Simulation summary

AlMe2Cl adsorbed on fluorinated MgO(111), with 13.1 bridging F per nm², coverage 1.09 per nm², intact | r2SCAN+rVV10 | shortest bond from adsorbate Al to surface F: 2.35 Å | largest change in Al-Cl bond length on adsorption: 0.017 Å